4H-SiC in P63mc, interstitial Rh, 4H polytype, charge +1, spin 1, about C3v symmetry, nucleus: Si with 4 C at 1.86 to 1.95 Å and 1 Rh at 2.57 Å, 2.57 Å from the atom with the most spin, mean of 3 alike
functional: PBEsol on HSE06 geometries
remark: the ground state is unsure; the isotropic part lacks core polarization
isotropic part of the ²⁹Si hyperfine tensor: -13.7 MHz
b(²⁹Si) (A∥ = a + 2b): 0.77 MHz

Si, Bi–C complex (BiSi–CSi), charge 0, spin 1/2, about C3v symmetry, nucleus: Si with 4 Si at 2.35 to 2.36 Å, 3.45 Å from the atom with the most spin, mean of 3 alike
functional: PBEsol on HSE06 geometries
remark: the isotropic part lacks core polarization
isotropic part of the ²⁹Si hyperfine tensor: -10.0 MHz
b(²⁹Si) (A∥ = a + 2b): -0.69 MHz